Simulation summary

Compound  Symmetry  Functional  Bulk modulus [GPa]
trigonal Sr3Ti2HfO9 (strontium titanium hafnium oxide)  No. 164  GGA-PBEsol  178